Simulation summary

Zr5Se4 (space group I4/m) | hybrid DFT (HSE06) | electronic density of states near the Fermi level (within about 0.2 eV) 0.531 states/eV per atom
CaFeC (space group P4/nmm) | DFT (r2SCAN) | electronic density of states near the Fermi level (within about 0.2 eV) 0.552 states/eV per atom
Hf5RuRh4, (110) film, about 9 Å thick, with Co for the outermost Rh | HISS | electronic density of states near the Fermi level (within about 0.2 eV) 0.356 states/eV per atom
Pt5Ag (space group Cmmm) | WC | electronic density of states near the Fermi level (within about 0.2 eV) 1.152 states/eV per atom
ZrNb3C3 (space group R3m), (11-20) slab, 4.7 Å thick film | DFT (r2SCAN) | electronic density of states near the Fermi level (within about 0.2 eV) 0.632 states/eV per atom
dihafnium nitride (space group Pnnm), (001) slab, 6.4 Å thick film | DFT (PBEsol) | electronic density of states near the Fermi level (within about 0.2 eV) 0.844 states/eV per atom
TaRu5Si4 (space group P4/mmm), (110) surface, 6.2 Å film | hybrid DFT (HSE06) | electronic density of states near the Fermi level (within about 0.2 eV) 0.317 states/eV per atom
MgHfAs2 (space group R-3m), (11-20) slab, 9.5 Å thick film | DFT (r2SCAN) | electronic density of states near the Fermi level (within about 0.2 eV) 0.203 states/eV per atom
SnSi8C (space group R3m), (11-20) surface, 5.6 Å film | DFT (r2SCAN) | electronic density of states near the Fermi level (within about 0.2 eV) 0.100 states/eV per atom
Ir4Al (space group I4/m) | optPBE-vdW | electronic density of states near the Fermi level (within about 0.2 eV) 0.788 states/eV per atom | Hill shear modulus 128.2 GPa | VRH Young's modulus 333.3 GPa | c11 410.3 GPa | c12 225.2 GPa | c13 211.8 GPa
LaRhAsO (space group P4/nmm), (100) slab, 6.1 Å thick film | mBEEF | electronic density of states near the Fermi level (within about 0.2 eV) 0.432 states/eV per atom
Hf2ZrIn3 (space group Cmmm), (010) slab, 6.6 Å thick film | DFT (PBEsol) | electronic density of states near the Fermi level (within about 0.2 eV) 1.052 states/eV per atom
La2CuSn6 (space group Amm2), (010) slab, 4.5 Å thick film | DFT (PBEsol) (remark: doubtful) | electronic density of states near the Fermi level (within about 0.2 eV) 0.646 states/eV per atom
MgCuAs (space group P3m1) | DFT (PBEsol) | electronic density of states near the Fermi level (within about 0.2 eV) 0.141 states/eV per atom
Ba2AuCu (space group Amm2), (010) slab, 6.8 Å thick film | hybrid DFT (HSE06) (remark: doubtful) | electronic density of states near the Fermi level (within about 0.2 eV) 0.699 states/eV per atom
Y2Ni2Te (space group P-6m2) | hybrid DFT (HSE06) | electronic density of states near the Fermi level (within about 0.2 eV) 0.715 states/eV per atom
ZrV2B2 (space group I4/mmm), (100) slab, 5.1 Å thick film | PBEsol+SOC | electronic density of states near the Fermi level (within about 0.2 eV) 0.845 states/eV per atom | largest on-site spin moment 0.495 μB | maximum magnitude of the site-projected orbital moment 0.010 μB
Sc3Se2S (space group Immm) | hybrid DFT (HSE06) | electronic density of states near the Fermi level (within about 0.2 eV) 0.398 states/eV per atom
V5Ir (space group Cmmm) | HSEsol | electronic density of states near the Fermi level (within about 0.2 eV) 0.549 states/eV per atom
ordered InAs0.5Sb0.5 (space group C2/m) | hybrid DFT (HSE06) | electronic density of states near the Fermi level (within about 0.2 eV) 0.464 states/eV per atom
MgCu2In, (110) film, thickness ≈ 11 Å, Zn substituted for the outermost Cu | BEEF-vdW (remark: doubtful) | electronic density of states near the Fermi level (within about 0.2 eV) 0.314 states/eV per atom
Ti4Nb3 (space group I4/mmm), (110) slab, 9.2 Å thick film | r2SCAN+D3(BJ) | electronic density of states near the Fermi level (within about 0.2 eV) 1.457 states/eV per atom
Zr2Zn3 (space group Fdd2), (110) slab, 7.7 Å thick film | r2SCAN+rVV10 | electronic density of states near the Fermi level (within about 0.2 eV) 0.887 states/eV per atom
MnFe (space group P-6m2) | DFT (PBEsol) | electronic density of states near the Fermi level (within about 0.2 eV) 1.143 states/eV per atom | mean Fermi speed 3.508 10⁵ m/s